Calculated properties

We ran CAM-B3LYP on In3AlAs2Sb2 (P-4m2) and found that its calculated Eg (direct) is 2.885 eV.

When Sr2MgCl6 (C2/m) is calculated with MS-PBEl, the atomic volume is 27.8 A^3/atom.

When In4AlP4Sb (Imm2) (at a pressure of 2 GPa) is calculated with PBEsol (remark: doubtful), the extinction coefficient at 589 nm is 0.542.

When C6H4S4 (P21/c) (at a pressure of 6 GPa) is calculated with rVV10, the effective mass of electrons is 1.04 m_e.

When CoAg4Cu3 (P3m1) (+0.75% biaxial strain in the (10-10) plane) is calculated with PBEsol, the atomic volume is 14.2 A^3/atom.

When PdF2 (Pa-3) is measured, the formation enthalpy is -495 kJ/mol, or -1.71 eV/atom (cubic (fluorite-type)). We ran vdW-DF-cx on PdF2 (Pa-3) (remark: doubtful: it includes the strain energy of another functional's geometry) and found that its enthalpy of formation is -1.03 eV atom⁻¹.

When RbBaRhF6 (F-43m) is calculated with MN15-L (remark: doubtful), the hole effective mass (harmonic mean over directions) is 6.386 m_e.

We ran PBEsol on chalcopyrite AgAlSe2 (under uniaxial strain of -0.5% in the [001] direction) and found that its median of the optical transition energies is 4.918 eV, its strain energy is 0.060 meV atom⁻¹ and its σ_uniaxial (tensile > 0) is -0.147 GPa.